Cl6In2Pt (Fm-3m, cubic) | r2SCAN+rVV10 | mass density: 4.67 g/cm^3 | E_compound − E_competing phases: 388 meV atom⁻¹ | cohesion energy: 3.05 eV/atom
MgMn3Te4 (Pmma, orthorhombic) | r2SCAN+rVV10 | enthalpy of formation: -0.66 eV/atom